First-principles data

Formula	Space group	System	Functional	Theoretical band gap E_g [eV]
triclinic BeAg2GeTe3Se	#1	under biaxial strain of -1.5% in the (001) plane	DD-RSH-CAM	1.33